Simulation summary

| Compound | Space group | Method | Shear modulus [GPa] | Tensile modulus [GPa] | Poisson's ratio | Density ρ [g/cc] | Bulk modulus B [GPa] | A_U | experiment |
|---|---|---|---|---|---|---|---|---|---|
| hexagonal Ga₂SrBaGe₂ | P6₃/mmc | DFT-r2SCAN | 36.8 | 87.9 | 0.19 | 5.36 | 47.2 | 0.30 | - |
| C12H8IN3 | P-1 | r2SCAN+rVV10 | 5.2 | 13.7 | 0.33 | 2.03 | 12.6 | 3.6 | - |
| monoclinic Fe₁₁Mo₆C₅ | C2/m | DFT-r2SCAN | 93.8 | 245 | 0.31 | 8.44 | 210 | 0.24 | - |
| tetragonal AgY₅S₈ | I4̄ | DFT-r2SCAN | 25.7 | 68.3 | 0.33 | 4.61 | 65.6 | 4.6 | - |
| orthorhombic CuRh₂Sr₂Ge₃ | Amm2 | DFT-r2SCAN | 47.1 | 120 | 0.27 | 6.86 | 88.2 | 0.46 | - |
| hexagonal SnPd₂Ca | P6₃/mmc | DFT-r2SCAN | 33.8 | 86.6 | 0.28 | 7.44 | 59.8 | 0.51 | - |
| monoclinic CuCaSbSe₃ | P2₁/m | DFT-r2SCAN | 21.0 | 54.7 | 0.30 | 5.26 | 44.2 | 1.2 | - |
| rhombohedral Zn₂P₂S₆ | R3̄ | r2SCAN+rVV10 | 20.2 | 51.1 | 0.26 | 3.25 | 27.1 | 5.3 | Zn2P2S6 (monoclinic, C2/m): density = 3.24 g/cm³ (calculated from X-ray cell) |
| rhombohedral GaIr₃Ca₂ | R3̄m | DFT-r2SCAN | 56.0 | 149 | 0.33 | 11.3 | 149 | 0.29 | - |
| orthorhombic In₃Zr₂Sc₃ | Immm | DFT-r2SCAN | 44.2 | 112 | 0.26 | 6.09 | 78.7 | 0.68 | - |
| MgTiPt2Bi2 | I-42d | DFT-r2SCAN | 41.6 | 111 | 0.33 | 11.2 | 109 | 0.05 | - |
| orthorhombic La₂O₅C | Cmcm | DFT-r2SCAN | 44.6 | 118 | 0.33 | 5.33 | 113 | 0.71 | - |
| YAgZn2 | Cmcm | DFT-r2SCAN | 23.6 | 64.8 | 0.37 | 7.17 | 83.4 | 1.7 | - |
| SrPtSnGe2 | I4mm | DFT-r2SCAN | 27.6 | 74.5 | 0.35 | 8.05 | 82.7 | 0.04 | - |
| tetragonal AlLa₅Si₂ | I4/mcm | DFT-r2SCAN | 24.2 | 61.5 | 0.27 | 5.48 | 43.0 | 0.37 | - |
| orthorhombic ZnPdY | Pnma | DFT-r2SCAN | 24.2 | 67.0 | 0.39 | 7.44 | 96.8 | 2.5 | - |
| orthorhombic BeK₂Te₂ | Ibam | r2SCAN+rVV10 | 10.8 | 27.9 | 0.29 | 3.52 | 22.4 | 1.7 | - |
| orthorhombic RhEu₃ | Pnma | DFT-r2SCAN | 14.0 | 36.4 | 0.30 | 7.52 | 30.0 | 0.47 | - |
| tetragonal Al₂Pd₄TiSc | P4/mmm | DFT-r2SCAN | 44.9 | 123 | 0.37 | 7.69 | 155 | 0.83 | - |
| orthorhombic HfScAgS₄ | Imma | DFT-r2SCAN | 26.5 | 71.3 | 0.34 | 4.98 | 76.4 | 0.66 | - |
| Zr2Ir | I4/mcm | DFT-r2SCAN | 33.5 | 93.2 | 0.39 | 10.2 | 139 | 2.5 | - |
| tetragonal PdRhMo | I4mm | DFT-r2SCAN | 102 | 268 | 0.31 | 11.5 | 235 | 0.85 | - |
| tetragonal Sn₃ScLa₁₂ | P4/mmm | DFT-r2SCAN | 22.3 | 55.9 | 0.25 | 6.57 | 37.8 | 0.31 | - |
| tetragonal AlInSc₆ | P4/mmm | DFT-r2SCAN | 44.0 | 108 | 0.23 | 3.79 | 66.1 | 0.20 | - |